trigonal Zn2Pt (P-3m1)
functional: PET-OMat-S (machine-learned potential)
volume per atom: 15 Å^3/atom

tetragonal Sc2MgCSb (P4/mmm)
functional: r2SCAN
volume per atom: 18 Å^3/atom

InGa5Te3Se3 (Cm), -2% uniaxial strain along [010]
functional: HSE06+D3(BJ)
volume per atom: 27 Å^3/atom

rhombohedral GeI2 (R-3m)
functional: r2SCAN+rVV10
cell length a: 4.221 Å
unit-cell parameter c: 20.84 Å
mass density: 5.058 g cm⁻³
average nearest-neighbor distance ⟨dNN⟩: 3.000 Å
average distance between Ge and its 6 nearest neighbours: 3.000 Å